First-principles data

At the HSE06 ΔSCF on r2SCAN geometries level, an O atom (neighbours Ga at 1.87 Å (which has 4 O), In at 2.17 Å (5 O), In at 2.20 Å (5 O), Zn at 2.36 Å (4 O)) in amorphous InGaZnO4 quenched at 3 K/ps (quenched, defect-free, sample ID 3) (remark: not checked against measurements; a learned potential made the glass) shows an O 1s core-level shift (CLS) from the mean O binding energy in the pristine film of -0.15 eV.